First-principles data

Q: What does optB88-vdW give for tetragonal Ge1 In1 Mg2 Sr1 [I4mm] (at p = 4.5 GPa)?
A: The density of states within about 0.2 eV of the Fermi level is 0.250 states/eV per atom.